First-principles data

compound, case, theory, remark, polar displacement of the metals along the metal-oxygen chain axis [Å]
"an NbOI2-type monolayer of TaOClI (Cl above, I below)", relaxed from a polar start, r2SCAN meta-GGA, the same calculation in r2SCAN+rVV10 missed its lab check; it has no polar well, 0.000
"2D TaOBr₂ (monolayer, NbOI₂ prototype)", relaxed from a polar start, DFT (PBEsol), the same calculation in r2SCAN+rVV10 missed its lab check; it has no polar well, 0.000